When PtCd4 [Ccce] (on the lattice of PtSn4) is calculated with HSE06, the average DOS within approximately ±0.2 eV of the Fermi level is 0.320 states/eV per atom.

When CuAg4Zn4 [I4/mmm] (fixed AuAg4Zn4 cell) is calculated with HISS, the average DOS within approximately ±0.2 eV of the Fermi level is 0.251 states/eV per atom.

We ran HSE06 on ZrRu5Si4 [P4/mmm] (under +2.25% shear between [001] and [100]) and found that its average DOS within approximately ±0.2 eV of the Fermi level is 0.276 states/eV per atom, its E(ε) − E(0) is -0.394 meV per atom and its shear component of the stress tensor is 0.179 GPa.

We ran PBEsol on ordered LaP0.25Sb0.25As0.5 [Cmmm] (-0.75% equibiaxial strain in (001)) and found that its average DOS within approximately ±0.2 eV of the Fermi level is 0.132 states/eV per atom, its E(ε) − E(0) is 1.387 meV per atom and its mean in-plane stress (negative in compression) is -0.997 GPa.